{"compound": "free-standing (110) slab of cubic (Fm-3m) ZrO2 with 5 cation layers", "system": "clean surface, symmetry-constrained", "method": "r2SCAN+rVV10", "remark": "not checked against measurements; keeps its phase only while its symmetry is held", "mean cation Bader charge in cation layer 1 (counted from the surface, mean of both faces) [e]": 2.62, "mean cation Bader charge in cation layer 2 (counted from the surface, mean of both faces) [e]": 2.70, "mean cation Bader charge in cation layer 3 (counted from the surface, mean of both faces) [e]": 2.71}